Simulation summary

At the GLLB-SC level, monoclinic BiSbSe3 [No. 5] shows a theoretical min. direct gap of 1.312 eV.